{"formula": "Ir(CH2CCH2)(CO)3 adsorbed on Ir(111) precovered with 6.2 CH3C per nm²", "case": "1.61 nm² cell", "xc": "rev-vdW-DF2", "remark": "this method missed its lab check on clean surfaces; an adsorbed state may be short-lived", "formation energy (reference phases: Ir(s), CH4(g), H2O(g), H2(g)) [eV]": 8.08, "change in adsorbate binding energy from the clean surface (positive = weakened, negative = strengthened) [eV]": 2.07}
{"formula": "CH2(ads) on Rh(111) at a preadsorbed hfac coverage of 1.3 nm⁻²", "case": "1.57 nm² cell, hfac: hexafluoroacetylacetonate", "xc": "rev-vdW-DF2", "remark": "this method missed its lab check on clean surfaces", "formation energy relative to CH4(g) and H2(g) [eV]": 0.65}
{"formula": "CH3N(CH2)CH2/NiAl(100) (Al-terminated)", "xc": "r2SCAN+rVV10//rev-vdW-DF2", "remark": "the same calculation in rev-vdW-DF2 missed its lab check", "formation energy referenced to gas-phase CH4, NH3 and H2 [eV]": 1.34}